Relaxed structures from a DFT study of the reaction O-H* + WF6 → O-WF5* + HF (first ligand exchange) on hydroxylated bixbyite In2O3(111), with 3.4 bridging OH per nm²

They can include metastable forms and reference structures, such as a clean host or a free molecule. Learned potentials proposed many of the starting structures, and made any amorphous part.

A slab (F6H12In48O78W), relaxed in r2SCAN+rVV10 with the first 49 atoms held:
145
Lattice="14.3236 0 0 -7.1618 12.4046 0 0 0 27.5" pbc="T T F"
H 4.276 0.312 6.001
H 11.913 3.546 6
H 5.291 8.563 6
H 0.086 6.326 6.257
H -1.729 9.163 6.256
H 1.632 9.319 6.257
O 4.125 0.157 6.938
O 12.12 3.493 6.937
O 5.232 8.755 6.94
O -0.043 6.332 7.211
O 1.694 9.202 7.21
O -1.659 9.272 7.21
O 3.449 5.996 7.621
O -3.697 6.417 7.621
O 0.241 12.394 7.621
O 8.838 3.029 7.812
O 5.363 3.233 7.812
O 7.277 6.14 7.812
O 10.528 0.131 7.859
O 2.008 3.218 7.858
O 8.942 9.053 7.859
In -1.904 5.331 8.169
In 3.492 8.091 8.17
In -1.595 11.385 8.169
In 3.666 1.933 8.328
In 7.031 1.986 8.265
In 10.812 2.209 8.328
In 9.084 5.096 8.264
In 5.364 5.319 8.264
In 7 8.26 8.328
In -0.003 8.269 8.389
In 1.7 5.216 8.525
In -3.497 8.32 8.525
In 1.79 11.269 8.525
In 0.347 2.245 8.673
In -5.394 10.978 8.673
In 5.04 11.583 8.672
O 1.87 0.644 8.817
O 12.826 1.298 8.816
O 6.782 10.46 8.818
O -0.257 4.351 9.133
O 3.517 10.007 9.134
O -3.268 10.448 9.133
O 5.279 0.783 9.196
O 11.002 4.181 9.196
O 5.197 7.437 9.195
O -1.653 7.294 9.305
O 1.667 7.327 9.305
O -0.021 10.185 9.306
O 7.319 2.251 10.322
O 5.483 4.964 10.333
O 8.733 5.252 10.342
O 10.555 1.84 10.522
O 3.487 2.357 10.513
O 7.451 8.208 10.565
O 1.96 4.876 10.676
O -3.92 8.28 10.72
O 1.938 11.65 10.679
O 0.29 2.016 10.841
O -5.564 11.143 10.857
O 5.269 11.641 10.852
In 2.065 0.883 11.164
In 5.432 1.3 11.2
In 12.534 1.346 11.17
In 10.5 4.068 11.211
In 5.587 7.071 11.214
In 6.898 10.183 11.182
In 0.012 4.123 11.299
In 3.544 10.345 11.283
In -3.547 10.355 11.286
In 7.185 4.146 11.36
In 1.794 6.92 11.442
In 8.762 1.198 11.464
In 3.837 4.223 11.452
In -2.038 7.398 11.451
In 0.24 10.49 11.467
In 8.897 7.012 11.573
O -0.278 6.214 11.729
O 1.869 9.027 11.757
O -1.613 9.541 11.783
O 3.911 0.009 11.923
O 5.181 9.059 11.927
O -1.941 3.399 11.955
O 6.881 0.058 12.141
O 3.785 6.422 12.108
O 10.779 5.97 12.176
O 5.615 3.06 12.365
O 8.893 3.313 12.362
O 7.037 6.044 12.43
O 12.683 0.916 13.295
O 1.662 0.963 13.302
O -3.851 10.254 13.412
O 7.204 10.358 13.405
O 3.525 10.709 13.439
O 9.134 0.841 13.469
O 0.293 3.908 13.465
O 3.342 4.074 13.453
O 8.901 7.496 13.721
O -1.769 7.555 13.661
O 1.513 6.959 13.762
O 0.321 10.177 13.823
In -0.295 5.984 13.922
In 2.053 9.079 13.935
In 5.234 9.543 14.033
In -1.823 9.614 14.034
In -1.658 3.027 14.115
In -3.628 12.378 14.091
In -7.14 12.379 14.217
In 3.515 6.056 14.302
In -3.572 6.34 14.341
In 0.156 12.389 14.337
In 9.004 2.891 14.436
In 5.25 3.159 14.441
In 10.834 0.178 14.485
In 1.913 2.929 14.466
In 7.377 6.091 14.539
In -5.376 9.398 14.529
O 3.77 8.16 14.664
O -1.938 5.035 14.79
O 9.12 4.966 14.836
O -1.789 11.591 14.781
O 7.064 2.119 14.872
O 5.491 5.229 14.868
O 3.696 1.853 15.033
O 10.936 2.24 15.04
O 6.526 8.303 15.292
O 5.439 11.461 15.344
O 0.049 1.924 15.395
O -5.432 11.463 15.38
O -3.472 8.399 15.451
O 2.188 4.802 15.666
O 1.916 11.9 15.681
H -0.088 1.916 16.35
H 5.555 11.219 16.277
H -5.474 11.444 16.345
H -3.566 8.396 16.41
H 2.331 4.806 16.617
F 8.539 8.908 16.622
H 1.861 11.931 16.64
F 7.635 6.684 16.703
W 6.617 8.368 17.114
F 4.887 9.121 17.132
F 6.834 10.257 17.408
F 5.528 6.991 17.715
F 7.462 8.213 18.767

A slab (F6H12In48O78W), relaxed in r2SCAN+rVV10 with the first 49 atoms held:
145
Lattice="14.3236 0 0 -7.1618 12.4046 0 0 0 27.5" pbc="T T F"
H 4.276 0.312 6.001
H 11.913 3.546 6
H 5.291 8.563 6
H 0.086 6.326 6.257
H -1.729 9.163 6.256
H 1.632 9.319 6.257
O 4.125 0.157 6.938
O 12.12 3.493 6.937
O 5.232 8.755 6.94
O -0.043 6.332 7.211
O 1.694 9.202 7.21
O -1.659 9.272 7.21
O 3.449 5.996 7.621
O -3.697 6.417 7.621
O 0.241 12.394 7.621
O 8.838 3.029 7.812
O 5.363 3.233 7.812
O 7.277 6.14 7.812
O 10.528 0.131 7.859
O 2.008 3.218 7.858
O 8.942 9.053 7.859
In -1.904 5.331 8.169
In 3.492 8.091 8.17
In -1.595 11.385 8.169
In 3.666 1.933 8.328
In 7.031 1.986 8.265
In 10.812 2.209 8.328
In 9.084 5.096 8.264
In 5.364 5.319 8.264
In 7 8.26 8.328
In -0.003 8.269 8.389
In 1.7 5.216 8.525
In -3.497 8.32 8.525
In 1.79 11.269 8.525
In 0.347 2.245 8.673
In -5.394 10.978 8.673
In 5.04 11.583 8.672
O 1.87 0.644 8.817
O 12.826 1.298 8.816
O 6.782 10.46 8.818
O -0.257 4.351 9.133
O 3.517 10.007 9.134
O -3.268 10.448 9.133
O 5.279 0.783 9.196
O 11.002 4.181 9.196
O 5.197 7.437 9.195
O -1.653 7.294 9.305
O 1.667 7.327 9.305
O -0.021 10.185 9.306
O 7.324 2.224 10.336
O 5.455 4.94 10.323
O 8.725 5.189 10.337
O 3.484 2.354 10.513
O 7.45 8.21 10.526
O 10.542 1.829 10.556
O 1.942 4.886 10.681
O -3.904 8.272 10.688
O 1.959 11.649 10.717
O 0.303 2.028 10.836
O -5.562 11.141 10.842
O 5.256 11.65 10.845
In 2.068 0.874 11.148
In 12.555 1.359 11.133
In 5.403 1.297 11.195
In 10.501 4.031 11.214
In 5.568 7.067 11.206
In 6.886 10.181 11.17
In 0.009 4.148 11.307
In -3.582 10.331 11.31
In 3.58 10.333 11.317
In 7.16 4.119 11.362
In 8.753 1.182 11.535
In 3.816 4.225 11.457
In 1.785 6.931 11.452
In 8.904 6.978 11.468
In -2.062 7.387 11.457
In 0.264 10.488 11.459
O -0.291 6.259 11.764
O 1.888 9.042 11.784
O -1.595 9.536 11.781
O -1.917 3.391 11.93
O 5.186 9.037 11.945
O -3.26 12.383 11.935
O 6.86 0.056 12.127
O 10.835 5.915 12.135
O 3.761 6.42 12.109
O 5.594 3.043 12.376
O 8.878 3.262 12.385
O 7 6.02 12.372
O 12.722 0.946 13.265
O 1.678 1.014 13.275
O 7.174 10.481 13.299
O 0.287 3.972 13.476
O 3.315 4.08 13.457
O 9.024 7.481 13.468
O -3.898 10.187 13.456
O 3.64 10.688 13.53
O 9.055 0.733 13.625
O 1.484 6.992 13.784
O -1.867 7.622 13.78
O 0.371 10.235 13.872
In -0.341 6.05 13.953
In 2.1 9.085 13.953
In -1.798 9.674 13.963
In -1.639 3.097 14.101
In 5.365 9.397 14.123
In -3.714 12.348 14.105
In 0.074 0.008 14.179
In 7.153 0.046 14.298
In 10.964 0.266 14.293
In 3.491 6.055 14.318
In 10.654 6.348 14.335
In 5.2 3.201 14.447
In 1.892 2.947 14.491
In 8.929 2.98 14.47
In 7.277 6.297 14.451
In 8.755 9.299 14.47
O 3.781 8.123 14.696
O -1.988 5.083 14.78
O -1.868 11.594 14.769
O 7.01 2.163 14.904
O 10.891 2.332 14.853
O 8.948 5.058 14.888
O 5.461 5.258 14.876
O 3.675 1.848 15.033
O 6.918 8.304 15.029
O 0.03 1.951 15.352
O -5.457 11.413 15.355
O 5.661 11.463 15.452
O 2.178 4.805 15.683
O -4.08 8.143 15.672
H -0.157 1.82 16.293
H -5.583 11.57 16.302
F 3.378 12.06 16.318
O 0.747 12.15 16.436
H 2.284 4.818 16.638
H -4.138 8.058 16.629
H 1.719 12.096 16.564
H 7.613 0.528 16.917
F 4.365 9.92 16.861
F 12.314 0.993 17.272
W 5.292 11.516 17.26
F 7.108 12.152 17.401
F 6.181 10.282 18.322
F 4.118 11.699 18.697

A slab (F6H12In48O78W), relaxed in r2SCAN+rVV10 with the first 49 atoms held:
145
Lattice="14.3236 0 0 -7.1618 12.4046 0 0 0 27.5" pbc="T T F"
H 4.276 0.312 6.001
H 11.913 3.546 6
H 5.291 8.563 6
H 0.086 6.326 6.257
H -1.729 9.163 6.256
H 1.632 9.319 6.257
O 4.125 0.157 6.938
O 12.12 3.493 6.937
O 5.232 8.755 6.94
O -0.043 6.332 7.211
O 1.694 9.202 7.21
O -1.659 9.272 7.21
O 3.449 5.996 7.621
O -3.697 6.417 7.621
O 0.241 12.394 7.621
O 8.838 3.029 7.812
O 5.363 3.233 7.812
O 7.277 6.14 7.812
O 10.528 0.131 7.859
O 2.008 3.218 7.858
O 8.942 9.053 7.859
In -1.904 5.331 8.169
In 3.492 8.091 8.17
In -1.595 11.385 8.169
In 3.666 1.933 8.328
In 7.031 1.986 8.265
In 10.812 2.209 8.328
In 9.084 5.096 8.264
In 5.364 5.319 8.264
In 7 8.26 8.328
In -0.003 8.269 8.389
In 1.7 5.216 8.525
In -3.497 8.32 8.525
In 1.79 11.269 8.525
In 0.347 2.245 8.673
In -5.394 10.978 8.673
In 5.04 11.583 8.672
O 1.87 0.644 8.817
O 12.826 1.298 8.816
O 6.782 10.46 8.818
O -0.257 4.351 9.133
O 3.517 10.007 9.134
O -3.268 10.448 9.133
O 5.279 0.783 9.196
O 11.002 4.181 9.196
O 5.197 7.437 9.195
O -1.653 7.294 9.305
O 1.667 7.327 9.305
O -0.021 10.185 9.306
O 7.327 2.22 10.337
O 5.457 4.943 10.321
O 8.724 5.187 10.337
O 3.481 2.352 10.51
O 7.45 8.21 10.525
O 10.542 1.827 10.558
O 1.942 4.886 10.68
O -3.905 8.272 10.688
O 1.959 11.65 10.72
O 0.303 2.027 10.836
O -5.561 11.141 10.843
O 5.257 11.649 10.845
In 2.07 0.874 11.15
In 12.556 1.358 11.134
In 5.404 1.298 11.195
In 10.501 4.029 11.214
In 5.569 7.066 11.205
In 6.887 10.18 11.17
In 0.009 4.147 11.306
In -3.582 10.331 11.309
In 3.581 10.334 11.317
In 7.161 4.116 11.363
In 8.755 1.182 11.544
In 3.816 4.225 11.452
In 1.785 6.931 11.45
In 8.904 6.976 11.467
In -2.064 7.385 11.455
In 0.264 10.49 11.462
O -0.291 6.259 11.763
O 1.89 9.042 11.781
O -1.597 9.535 11.776
O -1.917 3.389 11.93
O 5.187 9.037 11.946
O -3.256 12.383 11.942
O 6.858 0.056 12.134
O 10.834 5.914 12.133
O 3.76 6.422 12.107
O 5.581 3.051 12.362
O 8.882 3.26 12.388
O 7.002 6.019 12.372
O 12.724 0.942 13.265
O 1.682 1.013 13.275
O 7.177 10.478 13.299
O 0.287 3.972 13.476
O 3.311 4.083 13.453
O 9.025 7.483 13.465
O -3.892 10.189 13.46
O 3.643 10.688 13.531
O 9.056 0.725 13.637
O 1.483 6.993 13.785
O -1.87 7.621 13.779
In 2.1 9.087 13.946
O 0.365 10.229 13.864
In -0.342 6.049 13.951
In -1.797 9.673 13.955
In -1.637 3.097 14.102
In 5.366 9.394 14.123
In -3.706 12.346 14.113
In 0.078 0.007 14.176
In 7.144 0.066 14.308
In 10.968 0.265 14.296
In 3.488 6.057 14.316
In 10.653 6.348 14.334
In 5.195 3.208 14.437
In 1.892 2.946 14.488
In 8.93 2.979 14.477
In 7.277 6.297 14.45
In 8.756 9.298 14.469
O 3.778 8.125 14.698
O 7.003 2.177 14.839
O -1.988 5.083 14.78
O -1.861 11.581 14.805
O 10.894 2.331 14.853
O 8.95 5.061 14.889
O 5.457 5.264 14.871
O 3.677 1.847 15.029
O 6.92 8.304 15.031
O 0.029 1.949 15.35
O -5.454 11.413 15.355
O 5.671 11.459 15.456
O 2.175 4.803 15.684
O -4.08 8.143 15.678
H -0.157 1.819 16.292
H -5.59 11.571 16.301
F 3.398 12.057 16.328
O 0.798 12.098 16.397
H 2.304 4.801 16.637
H -4.177 8.034 16.629
H 1.758 12.004 16.576
F 4.378 9.913 16.865
H 0.308 11.536 17.002
F 12.328 0.985 17.294
W 5.308 11.51 17.263
F 7.126 12.149 17.399
F 6.206 10.272 18.314
F 4.134 11.673 18.703

A slab (F6H12In48O78W), relaxed in r2SCAN+rVV10 with the first 49 atoms held:
145
Lattice="14.3236 0 0 -7.1618 12.4046 0 0 0 27.5" pbc="T T F"
H 4.276 0.312 6.001
H 11.913 3.546 6
H 5.291 8.563 6
H 0.086 6.326 6.257
H -1.729 9.163 6.256
H 1.632 9.319 6.257
O 4.125 0.157 6.938
O 12.12 3.493 6.937
O 5.232 8.755 6.94
O -0.043 6.332 7.211
O 1.694 9.202 7.21
O -1.659 9.272 7.21
O 3.449 5.996 7.622
O -3.696 6.416 7.621
O 0.241 12.394 7.621
O 8.838 3.029 7.812
O 5.363 3.233 7.812
O 7.277 6.14 7.812
O 10.528 0.13 7.859
O 2.008 3.218 7.858
O 8.942 9.052 7.859
In -1.904 5.331 8.169
In 3.492 8.091 8.17
In -1.595 11.385 8.169
In 3.666 1.933 8.328
In 7.031 1.986 8.265
In 10.812 2.209 8.328
In 9.084 5.096 8.264
In 5.364 5.319 8.264
In 7 8.26 8.328
In -0.003 8.269 8.389
In 1.7 5.216 8.525
In -3.497 8.32 8.525
In 1.79 11.269 8.525
In 0.347 2.245 8.673
In -5.394 10.978 8.673
In 5.04 11.583 8.672
O 1.87 0.644 8.817
O 12.826 1.298 8.816
O 6.782 10.46 8.818
O -0.257 4.351 9.133
O 3.517 10.007 9.134
O -3.268 10.448 9.133
O 5.279 0.783 9.196
O 11.002 4.181 9.196
O 5.198 7.437 9.195
O -1.653 7.294 9.305
O 1.667 7.327 9.305
O -0.021 10.185 9.306
O 7.281 2.266 10.332
O 5.404 4.938 10.342
O 8.71 5.213 10.321
O 10.536 1.843 10.513
O 7.447 8.222 10.522
O 3.485 2.349 10.564
O 1.947 4.87 10.72
O -3.903 8.259 10.679
O 1.955 11.665 10.677
O 5.266 11.649 10.841
O 0.289 2.016 10.857
O -5.559 11.149 10.853
In 2.052 0.884 11.182
In 5.403 1.303 11.215
In 12.522 1.347 11.165
In 10.479 4.055 11.2
In 5.545 7.059 11.211
In 6.885 10.182 11.17
In -0.035 4.155 11.288
In -3.575 10.304 11.283
In 3.58 10.354 11.3
In 7.138 4.15 11.359
In 0.268 10.498 11.443
In 8.744 1.211 11.453
In 1.771 6.94 11.452
In 8.899 6.989 11.463
In -2.051 7.369 11.464
In 3.799 4.198 11.573
O 1.914 9.056 11.731
O -0.301 6.24 11.778
O -1.596 9.512 11.756
O 12.358 3.384 11.925
O -3.279 12.363 11.928
O 5.184 9.024 11.954
O 6.866 0.067 12.108
O 10.827 5.931 12.141
O 3.758 6.35 12.179
O 5.572 3.07 12.428
O 8.863 3.334 12.365
O 7.003 6.046 12.361
O 12.654 0.959 13.302
O 7.182 10.526 13.295
O 1.745 1.061 13.405
O 0.207 3.952 13.418
O -3.882 10.105 13.439
O 9.121 0.858 13.454
O 9.022 7.491 13.469
O 3.625 10.704 13.467
O 3.383 3.95 13.713
O 1.492 7.092 13.666
O -1.824 7.598 13.818
O 0.374 10.234 13.762
In 2.121 9.155 13.924
In -1.734 9.646 13.934
In -0.268 6.027 14.022
In -3.726 12.167 14.033
In -1.746 3.075 14.094
In 5.363 9.454 14.115
In 0.006 0.033 14.216
In 7.318 0.016 14.303
In 3.454 6.137 14.347
In -3.653 6.347 14.337
In 8.959 2.968 14.441
In 7.312 6.353 14.435
In 10.827 0.193 14.466
In 1.711 3.054 14.533
In 5.358 3.341 14.538
In 8.746 9.296 14.486
O -1.795 11.591 14.663
O -1.987 5.063 14.78
O 5.46 5.413 14.835
O 3.765 8.207 14.788
O 7.046 2.14 14.87
O 8.951 5.059 14.872
O 10.867 2.276 15.033
O 6.909 8.351 15.04
O 3.863 1.495 15.297
O -5.49 11.386 15.346
O -0.056 1.973 15.378
O 5.466 11.489 15.396
O 1.671 5.194 15.462
O -4.11 8.115 15.681
O 1.904 11.898 15.667
H -0.025 1.948 16.343
H -5.341 11.608 16.279
H 1.748 5.098 16.418
H 5.541 11.377 16.35
F 2.322 2.92 16.631
H -4.1 8.058 16.64
H 1.827 12.021 16.618
F 4.699 3.275 16.698
W 3.768 1.542 17.118
F -3.161 12.076 17.141
F 2.032 0.767 17.421
F 5.509 1.308 17.715
F 3.476 2.353 18.77

A slab (F5H11In48O78W), relaxed in r2SCAN+rVV10 with the first 49 atoms held:
143
Lattice="14.3236 0 0 -7.1618 12.4046 0 0 0 27.5" pbc="T T F"
H 4.276 0.312 6.001
H 11.913 3.546 6
H 5.291 8.563 6
H 0.086 6.326 6.257
H -1.729 9.163 6.256
H 1.632 9.319 6.257
O 4.125 0.157 6.938
O 12.12 3.493 6.937
O 5.232 8.755 6.94
O -0.043 6.332 7.211
O 1.694 9.202 7.21
O -1.659 9.272 7.21
O 3.449 5.996 7.621
O -3.697 6.417 7.621
O 0.241 12.394 7.621
O 8.838 3.029 7.812
O 5.363 3.233 7.812
O 7.277 6.14 7.812
O 10.528 0.131 7.859
O 2.008 3.218 7.858
O 8.942 9.053 7.859
In -1.904 5.331 8.169
In 3.492 8.091 8.17
In -1.595 11.385 8.169
In 3.666 1.933 8.328
In 7.031 1.986 8.265
In 10.812 2.209 8.328
In 9.084 5.096 8.264
In 5.364 5.319 8.264
In 7 8.26 8.328
In -0.003 8.269 8.389
In 1.7 5.216 8.525
In -3.497 8.32 8.525
In 1.79 11.269 8.525
In 0.347 2.245 8.673
In -5.394 10.978 8.673
In 5.04 11.583 8.672
O 1.87 0.644 8.817
O 12.826 1.298 8.816
O 6.782 10.46 8.818
O -0.257 4.351 9.133
O 3.517 10.007 9.134
O -3.268 10.448 9.133
O 5.279 0.783 9.196
O 11.002 4.181 9.196
O 5.197 7.437 9.195
O -1.653 7.294 9.305
O 1.667 7.327 9.305
O -0.021 10.185 9.306
O 7.331 2.229 10.336
O 5.46 4.941 10.324
O 8.726 5.181 10.34
O 3.476 2.357 10.515
O 7.454 8.205 10.524
O 10.542 1.828 10.556
O 1.942 4.891 10.684
O -3.907 8.267 10.686
O 1.957 11.65 10.717
O 0.3 2.03 10.837
O -5.561 11.141 10.837
O 5.257 11.648 10.846
In 2.059 0.874 11.149
In 12.552 1.352 11.14
In 5.396 1.309 11.187
In 10.497 4.027 11.211
In 5.573 7.067 11.205
In 6.889 10.181 11.161
In 0.007 4.152 11.305
In -3.584 10.328 11.303
In 3.572 10.328 11.322
In 7.163 4.113 11.37
In 8.761 1.178 11.546
In 3.817 4.233 11.456
In 1.789 6.94 11.458
In 8.907 6.972 11.464
In -2.06 7.385 11.455
In 0.267 10.482 11.467
O -0.286 6.259 11.773
O 1.888 9.034 11.794
O -1.606 9.532 11.767
O -1.922 3.39 11.929
O 5.197 9.041 11.94
O -3.268 12.388 11.93
O 6.858 0.075 12.102
O 10.842 5.91 12.131
O 3.767 6.426 12.113
O 5.586 3.049 12.374
O 8.891 3.25 12.401
O 7.002 6.015 12.374
O 1.648 0.998 13.286
O 12.709 0.953 13.273
O 7.208 10.474 13.289
O 0.279 3.964 13.477
O 3.318 4.096 13.458
O 9.03 7.459 13.467
O -3.903 10.18 13.451
O 3.609 10.677 13.507
O 9.06 0.728 13.662
O 1.492 7.004 13.804
O -1.862 7.618 13.784
O 0.346 10.271 13.8
In -1.794 9.675 13.95
In -0.332 6.05 13.961
In 2.089 9.102 13.997
In -1.659 3.086 14.086
In 5.383 9.409 14.106
In -3.729 12.347 14.085
In -7.121 12.394 14.197
In 7.11 0.074 14.252
In 3.504 6.076 14.322
In 10.661 6.335 14.33
In 10.975 0.212 14.37
In 5.195 3.203 14.447
In 8.948 2.944 14.49
In 1.892 2.952 14.47
In 7.288 6.282 14.452
In 8.76 9.281 14.452
O 3.814 8.139 14.72
O -1.888 11.6 14.749
O -1.985 5.07 14.781
O 7.004 2.155 14.865
O 10.915 2.287 14.945
O 8.961 5.034 14.89
O 5.467 5.255 14.887
O 3.661 1.847 15.021
O 6.932 8.296 15.033
O 5.572 11.439 15.343
O 0.035 1.95 15.386
O -5.462 11.412 15.385
O 2.174 4.803 15.682
O -4.078 8.133 15.669
H -0.103 1.963 16.339
F 1.745 9.628 16.27
H 5.538 11.371 16.304
H -5.378 11.545 16.335
O 2.996 11.926 16.345
F 0.437 11.939 16.467
H 2.287 4.814 16.637
H -4.109 8.053 16.626
W 1.888 11.146 17.447
F 3.149 10.23 18.431
F 0.483 10.261 18.355
F 8.976 0.091 18.694

A slab (F5H11In48O78W), relaxed in r2SCAN+rVV10 with the first 49 atoms held:
143
Lattice="14.3236 0 0 -7.1618 12.4046 0 0 0 27.5" pbc="T T F"
H 4.276 0.312 6.001
H 11.913 3.546 6
H 5.291 8.563 6
H 0.086 6.326 6.257
H -1.729 9.163 6.256
H 1.632 9.319 6.257
O 4.125 0.157 6.938
O 12.12 3.493 6.937
O 5.232 8.755 6.94
O -0.043 6.332 7.211
O 1.694 9.202 7.21
O -1.659 9.272 7.21
O 3.449 5.996 7.621
O -3.697 6.417 7.621
O 0.241 12.394 7.621
O 8.838 3.029 7.812
O 5.363 3.233 7.812
O 7.277 6.14 7.812
O 10.528 0.131 7.859
O 2.008 3.218 7.858
O 8.942 9.053 7.859
In -1.904 5.331 8.169
In 3.492 8.091 8.17
In -1.595 11.385 8.169
In 3.666 1.933 8.328
In 7.031 1.986 8.265
In 10.812 2.209 8.328
In 9.084 5.096 8.264
In 5.364 5.319 8.264
In 7 8.26 8.328
In -0.003 8.269 8.389
In 1.7 5.216 8.525
In -3.497 8.32 8.525
In 1.79 11.269 8.525
In 0.347 2.245 8.673
In -5.394 10.978 8.673
In 5.04 11.583 8.672
O 1.87 0.644 8.817
O 12.826 1.298 8.816
O 6.782 10.46 8.818
O -0.257 4.351 9.133
O 3.517 10.007 9.134
O -3.268 10.448 9.133
O 5.279 0.783 9.196
O 11.002 4.181 9.196
O 5.197 7.437 9.195
O -1.653 7.294 9.305
O 1.667 7.327 9.305
O -0.021 10.185 9.306
O 7.331 2.229 10.336
O 5.459 4.94 10.323
O 8.725 5.18 10.34
O 3.476 2.357 10.515
O 7.453 8.206 10.523
O 10.542 1.828 10.556
O 1.942 4.892 10.684
O -3.907 8.267 10.686
O 1.958 11.65 10.717
O 0.3 2.03 10.837
O -5.561 11.141 10.837
O 5.257 11.648 10.846
In 2.059 0.874 11.149
In 12.553 1.352 11.139
In 5.396 1.308 11.187
In 10.497 4.027 11.211
In 5.572 7.067 11.205
In 6.89 10.181 11.161
In 0.007 4.153 11.305
In -3.583 10.328 11.304
In 3.573 10.328 11.323
In 7.163 4.113 11.37
In 8.76 1.178 11.546
In 3.817 4.233 11.456
In 1.789 6.94 11.459
In 8.906 6.971 11.461
In -2.06 7.385 11.455
In 0.267 10.483 11.466
O -0.286 6.261 11.774
O 1.888 9.035 11.796
O -1.605 9.532 11.767
O -1.921 3.391 11.927
O 5.197 9.041 11.94
O -3.268 12.387 11.93
O 6.858 0.074 12.102
O 10.842 5.91 12.131
O 3.766 6.426 12.113
O 5.586 3.048 12.374
O 8.89 3.25 12.401
O 7.001 6.014 12.373
O 1.648 0.997 13.286
O 12.712 0.954 13.272
O 7.208 10.473 13.289
O 0.279 3.965 13.477
O 3.318 4.095 13.458
O 9.028 7.46 13.463
O -3.901 10.179 13.453
O 3.609 10.678 13.508
O 9.06 0.728 13.662
O 1.491 7.005 13.806
O -1.865 7.62 13.785
O 0.347 10.271 13.802
In -1.791 9.677 13.949
In -0.333 6.053 13.961
In 2.09 9.103 13.999
In -1.657 3.089 14.085
In 5.383 9.409 14.107
In -3.728 12.346 14.086
In -7.12 12.393 14.198
In 7.112 0.074 14.253
In 3.503 6.075 14.323
In 10.658 6.336 14.329
In 10.977 0.215 14.365
In 5.195 3.202 14.448
In 8.948 2.945 14.489
In 1.892 2.952 14.469
In 7.286 6.282 14.451
In 8.76 9.279 14.451
O 3.815 8.138 14.719
O -1.986 5.072 14.779
O -1.886 11.601 14.75
O 7.004 2.155 14.867
O 10.916 2.291 14.939
O 8.959 5.034 14.889
O 5.466 5.254 14.886
O 3.66 1.846 15.02
O 6.931 8.295 15.034
O 5.571 11.439 15.343
O 0.038 1.95 15.385
O -5.461 11.41 15.385
O 2.177 4.801 15.682
O -4.091 8.123 15.675
H -0.095 1.966 16.34
F 1.771 9.646 16.272
H 5.538 11.372 16.303
H -5.377 11.539 16.336
O 3.001 11.956 16.343
F 0.438 11.931 16.477
H 2.284 4.816 16.637
H -4.178 8.009 16.626
W 1.905 11.166 17.451
F 0.532 10.256 18.382
F 3.188 10.269 18.425
F 8.978 0.116 18.69

A slab (F5H11In48O78W), relaxed in r2SCAN+rVV10 with the first 49 atoms held:
143
Lattice="14.3236 0 0 -7.1618 12.4046 0 0 0 27.5" pbc="T T F"
H 4.276 0.312 6.001
H 11.913 3.546 6
H 5.291 8.563 6
H 0.086 6.326 6.257
H -1.729 9.163 6.256
H 1.632 9.319 6.257
O 4.125 0.157 6.938
O 12.12 3.493 6.937
O 5.232 8.755 6.94
O -0.043 6.332 7.211
O 1.694 9.202 7.21
O -1.659 9.272 7.21
O 3.449 5.996 7.621
O -3.697 6.417 7.621
O 0.241 12.394 7.621
O 8.838 3.029 7.812
O 5.363 3.233 7.812
O 7.277 6.14 7.812
O 10.528 0.131 7.859
O 2.008 3.218 7.858
O 8.942 9.053 7.859
In -1.904 5.331 8.169
In 3.492 8.091 8.17
In -1.595 11.385 8.169
In 3.666 1.933 8.328
In 7.031 1.986 8.265
In 10.812 2.209 8.328
In 9.084 5.096 8.264
In 5.364 5.319 8.264
In 7 8.26 8.328
In -0.003 8.269 8.389
In 1.7 5.216 8.525
In -3.497 8.32 8.525
In 1.79 11.269 8.525
In 0.347 2.245 8.673
In -5.394 10.978 8.673
In 5.04 11.583 8.672
O 1.87 0.644 8.817
O 12.826 1.298 8.816
O 6.782 10.46 8.818
O -0.257 4.351 9.133
O 3.517 10.007 9.134
O -3.268 10.448 9.133
O 5.279 0.783 9.196
O 11.002 4.181 9.196
O 5.197 7.437 9.195
O -1.653 7.294 9.305
O 1.667 7.327 9.305
O -0.021 10.185 9.306
O 7.33 2.204 10.35
O 5.472 4.933 10.322
O 8.721 5.175 10.341
O 3.475 2.359 10.507
O 7.474 8.201 10.522
O 10.536 1.824 10.555
O 1.935 4.9 10.68
O -3.876 8.282 10.706
O 1.947 11.657 10.696
O 0.292 2.03 10.834
O -5.558 11.132 10.838
O 5.251 11.646 10.835
In 2.048 0.875 11.138
In 12.547 1.346 11.143
In 5.4 1.298 11.195
In 10.497 4.025 11.209
In 5.589 7.056 11.2
In 6.888 10.183 11.153
In 0.002 4.151 11.306
In -3.56 10.333 11.329
In 3.557 10.315 11.311
In 7.167 4.104 11.379
In 3.81 4.24 11.437
In 0.225 10.514 11.386
In 1.773 6.961 11.478
In 8.922 6.971 11.473
In -2.044 7.397 11.484
In 8.768 1.175 11.563
O -0.29 6.249 11.766
O -1.93 3.381 11.937
O 5.202 9.03 11.902
O 1.776 9.106 11.897
O -1.564 9.564 11.899
O -3.282 12.398 11.904
O 6.873 0.034 12.15
O 10.831 5.908 12.119
O 3.767 6.44 12.079
O 5.583 3.037 12.37
O 8.899 3.242 12.413
O 7.018 6.011 12.378
O 12.668 0.941 13.275
O 1.614 0.998 13.277
O 7.173 10.494 13.298
O 3.315 4.104 13.441
O 3.651 10.664 13.423
O 0.267 3.951 13.472
O 9.038 7.462 13.486
O -3.937 10.201 13.453
O 9.032 0.716 13.678
O 1.522 6.982 13.738
O -1.855 7.576 13.741
In -0.309 6.041 13.973
In -1.679 3.06 14.097
In 2.137 9.094 14.093
In 5.396 9.404 14.074
In -1.893 9.62 14.148
In -3.774 12.376 14.06
In -0.002 0.002 14.215
In 7.067 0.171 14.325
In 3.504 6.079 14.302
In -3.638 6.335 14.318
In 10.92 0.149 14.361
In 5.172 3.231 14.441
In 1.878 2.967 14.463
In 8.963 2.966 14.51
In 7.297 6.289 14.457
In 8.754 9.296 14.457
O 0.377 10.218 14.534
O -1.932 11.662 14.632
O 3.875 8.118 14.691
O -1.98 5.045 14.778
O 7.002 2.245 14.861
O 8.986 5.052 14.897
O 5.468 5.275 14.871
O 3.637 1.872 15.012
O 10.897 2.219 14.987
O 6.946 8.308 15.035
O 0.008 1.951 15.385
O -5.517 11.428 15.391
O 5.447 11.488 15.382
O 2.154 4.824 15.649
O -3.947 8.243 15.585
F 2.409 10.835 15.756
F 1.329 8.53 16.21
F -1.136 9.379 16.224
H -0.139 1.958 16.338
H 5.411 11.358 16.336
H -5.432 11.565 16.341
H -3.747 8.293 16.525
O 0.228 11.993 16.466
H 2.181 4.894 16.607
W 0.595 10.311 16.659
F 1.921 10.329 17.971
F -0.377 10.101 18.239
